crystal & space group & system & functional & remark & result \\
\hline
cubic MnFeAl$_{2}$ & #225 & neutral Fe on the Al site, simulation box of 32 atoms & r2SCAN meta-GGA & doubtful & net spin moment of the cell 43.37 μB \\
orthorhombic Ag$_{3}$PSe$_{4}$ & #31 & Se-site Si (site 1 of 3), 12.5% Si substitution & TASK & doubtful & net spin moment of the cell 0.448 μB; largest spin moment on one atom 0.108 μB \\
monoclinic ScCu$_{2}$O$_{4}$ & #15 & Sc-site Lu, 1-in-4 replacement & HISS & doubtful: the cell isn't fully relaxed & net spin moment of the cell 4 μB; largest spin moment on one atom 0.739 μB \\
perovskite gadolinium chromite & - & O-site N (4-fold site), 1-in-24 replacement & r2SCAN meta-GGA & not the ground state & net spin moment of the cell 79 μB; largest spin moment on one atom 6.941 μB \\
ZnSe (zinc selenide) & - & Zn-site Ni, 6.25% Ni substitution & DFT-LDA & - & net spin moment of the cell 2 μB; largest spin moment on one atom 1.156 μB \\
ZrBrCl & - & Se substituting for Cl in a sheet, 25% Se & TM & - & net spin moment of the cell 0.993 μB; largest spin moment on one atom 0.256 μB \\
CsGdTe4 & P4/nbm & neutral Gd vacancy, 24-atom cell & PBEsol+SOC & doubtful & net spin moment of the cell 20.75 μB; largest spin moment on one atom 6.737 μB; largest orbital moment on one atom, in size 0.060 μB \\
post-perovskite magnesium metagermanate & - & Ge-site Fe, 1-in-6 replacement & r2SCAN meta-GGA & - & net spin moment of the cell 4 μB; largest spin moment on one atom 3.274 μB \\
wurtz-stannite Cu$_{2}$FeSiS$_{4}$ & - & Si-site B, 1-in-4 replacement & r2SCAN meta-GGA & doubtful: the moment doesn't fit the electron count, so bands are partly filled on this k-mesh & net spin moment of the cell 16.75 μB; largest spin moment on one atom 3.400 μB \\
tetragonal BaMgPF & #129 & neutral missing P atom, simulation box of 64 atoms & r2SCAN+D3(BJ) & doubtful: the moment doesn't fit the electron count, so bands are partly filled on this k-mesh & net spin moment of the cell 0.750 μB; largest spin moment on one atom 0.025 μB \\
hexagonal KLiS & #194 & S-site Bi, 1-in-8 replacement & r2SCAN meta-GGA & - & net spin moment of the cell 1 μB; largest spin moment on one atom 0.334 μB \\
orthorhombic Si$_{2}$CN$_{4}$ & #41 & Si-site Rh, 12.5% Rh substitution & GGA-PBEsol & - & net spin moment of the cell 1 μB; largest spin moment on one atom 0.345 μB \\
rhombohedral Mn$_{3}$Sn$_{2}$S$_{2}$ & #166 & neutral missing Sn atom (6-fold site), simulation box of 28 atoms & DFT-LDA & - & net spin moment of the cell 24 μB; largest spin moment on one atom 2.297 μB \\
monoclinic Al$_{8}$P$_{2}$As$_{3}$Sb$_{3}$ & #8 & neutral missing As atom (site 2 of 3), simulation box of 32 atoms & AM05 & doubtful & net spin moment of the cell 0.112 μB; largest spin moment on one atom 0.013 μB \\
triclinic Bi$_{4}$Ta$_{2}$O$_{11}$ & #2 & O-site P (site 4 of 11), 1-in-22 replacement & BLYP & - & net spin moment of the cell 0.999 μB; largest spin moment on one atom 0.292 μB \\
Ga2Te5 & I4/m & Cu substituting for Te (4-fold site), 1 in 20 & DFT-LDA & doubtful & net spin moment of the cell 0.249 μB; largest spin moment on one atom 0.050 μB \\
rhombohedral Y$_{2}$Sc$_{2}$GaN$_{5}$ & #160 & neutral missing Sc atom (site 2 of 2), simulation box of 30 atoms & r2SCAN meta-GGA & doubtful: the moment doesn't fit the electron count, so bands are partly filled on this k-mesh & net spin moment of the cell 2.333 μB; largest spin moment on one atom 0.354 μB \\
half-Heusler TiPtGe & #216 & Ge-site Cr, 1-in-8 replacement & r2SCAN+rVV10 & - & net spin moment of the cell 2 μB; largest spin moment on one atom 3.181 μB \\
Rb3TeF & Pm-3m & Sb substituting for Te, 1 in 7 & GGA-PBEsol & - & net spin moment of the cell 1 μB; largest spin moment on one atom 0.645 μB \\
trigonal Mg$_{2}$CdZn$_{5}$O$_{8}$ & #156 & neutral missing Zn atom (site 2 of 5), simulation box of 64 atoms & TM & doubtful: the moment doesn't fit the electron count, so bands are partly filled on this k-mesh & net spin moment of the cell 1.751 μB; largest spin moment on one atom 0.365 μB \\
tetragonal GeS$_{2}$ (germanium disulfide) & #122 & Ge-site Sb, 1-in-16 replacement & GGA-PBEsol & - & net spin moment of the cell 1 μB; largest spin moment on one atom 0.114 μB \\
triclinic ZnAl$_{2}$SeTe$_{3}$ & #1 & neutral Se on the Al site (site 1 of 2), simulation box of 35 atoms & r2SCAN+D3(BJ) & - & net spin moment of the cell 1 μB; largest spin moment on one atom 0.229 μB \\
HMnCl$_{3}$ & - & Mn-site In in a sheet, 1-in-6 replacement & GGA-PBEsol & not the ground state & net spin moment of the cell 24 μB; largest spin moment on one atom 4.441 μB \\
alpha-V2O5 & Pmmn & Mn substituting for V, 6.25% Mn & GAM & - & net spin moment of the cell 2 μB; largest spin moment on one atom 1.959 μB \\